First-principles data

Calculations on Ni2Au [I4/mmm] with DFT-PBEsol yield a longitudinal sound speed in the polycrystalline material of 4.502 km/s, a shear sound speed (polycrystalline) of 2.068 km/s and a Debye temperature derived from elastic moduli of 297.8 K.
With DFT-PBEsol, we obtain for LaNi3Ag2 [Cmmm] a longitudinal sound speed in the polycrystalline material of 4.653 km/s, a shear sound speed (polycrystalline) of 2.444 km/s and a Debye temperature derived from elastic moduli of 321.0 K.
Calculations on ordered Ba1.5Sr0.5CuO2Se [I4mm] with DFT-PBEsol yield a longitudinal sound speed in the polycrystalline material of 4.363 km/s, a shear sound speed (polycrystalline) of 2.453 km/s and a Debye temperature derived from elastic moduli of 304.7 K.
Calculations on Na2LaBiSe3S [Pm] with DFT-PBEsol yield a longitudinal sound speed in the polycrystalline material of 3.573 km/s, a shear sound speed (polycrystalline) of 2.043 km/s and a Debye temperature derived from elastic moduli of 227.2 K.
With DFT-PBEsol, we obtain for W4Si3C [Fmm2] a longitudinal sound speed in the polycrystalline material of 5.572 km/s, a shear sound speed (polycrystalline) of 2.938 km/s and a Debye temperature derived from elastic moduli of 409.4 K.
With PET-OMAD-S (machine-learned potential), we obtain for WSi [P213] a longitudinal sound speed in the polycrystalline material of 5.650 km/s, a shear sound speed (polycrystalline) of 3.125 km/s and a Debye temperature derived from elastic moduli of 427.5 K.
Calculations on HfTiNi3W [R3m] with DFT-HSE06 yield a longitudinal sound speed in the polycrystalline material of 5.002 km/s, a shear sound speed (polycrystalline) of 2.420 km/s and a Debye temperature derived from elastic moduli of 334.9 K.
Calculations on Ca4Sc6O13 [I-43m] with rigid-ion Morse (force field) yield a longitudinal sound speed in the polycrystalline material of 6.128 km/s, a shear sound speed (polycrystalline) of 2.487 km/s and a Debye temperature derived from elastic moduli of 314.5 K.
With PET-OMAD-S (machine-learned potential), we obtain for Ba2ZrNbO6 [Fm-3m] a longitudinal sound speed in the polycrystalline material of 6.637 km/s, a shear sound speed (polycrystalline) of 3.734 km/s and a Debye temperature derived from elastic moduli of 512.0 K.
Calculations on gamma-copper(I) iodide [F-43m] (at 0.5 GPa) with PET-OMAD-S (machine-learned potential) yield a longitudinal sound speed in the polycrystalline material of 3.434 km/s, a shear sound speed (polycrystalline) of 1.575 km/s and a Debye temperature derived from elastic moduli of 178.0 K. In the lab, CuI (F-43m) at ambient pressure shows a Debye temperature of 180 K. In the lab, CuI (zincblende, F-43m) at ambient pressure shows a longitudinal speed of sound of 2.797 km/s (single crystal, 300 K, Hill average of single-crystal constants, ultrasonic pulse).
Calculations on Ir4Mg3In5 [P-43m] with PET-OMat-S (machine-learned potential) yield a longitudinal sound speed in the polycrystalline material of 3.642 km/s, a shear sound speed (polycrystalline) of 1.555 km/s and a Debye temperature derived from elastic moduli of 188.5 K.
With PET-OMat-S (machine-learned potential), we obtain for ordered GaAs0.25P0.25Sb0.5 [I-4] a longitudinal sound speed in the polycrystalline material of 4.486 km/s, a shear sound speed (polycrystalline) of 2.654 km/s and a Debye temperature derived from elastic moduli of 295.9 K.
With DFT-PBEsol, we obtain for TiNbRu3Al [Amm2] a longitudinal sound speed in the polycrystalline material of 6.617 km/s, a shear sound speed (polycrystalline) of 3.622 km/s and a Debye temperature derived from elastic moduli of 495.4 K.
Calculations on ordered Ba0.5Ca0.5NbB4 [Immm] with DFT-PBEsol yield a longitudinal sound speed in the polycrystalline material of 8.274 km/s, a shear sound speed (polycrystalline) of 5.293 km/s and a Debye temperature derived from elastic moduli of 777.8 K.
With DFT-PBEsol, we obtain for NiPt2Zn [P4/mmm] a longitudinal sound speed in the polycrystalline material of 4.527 km/s, a shear sound speed (polycrystalline) of 2.213 km/s and a Debye temperature derived from elastic moduli of 311.9 K.
Calculations on Ag4Cd2Si2SeS7 [Pm] with DFT-PBEsol yield a longitudinal sound speed in the polycrystalline material of 4.275 km/s, a shear sound speed (polycrystalline) of 1.903 km/s and a Debye temperature derived from elastic moduli of 228.6 K.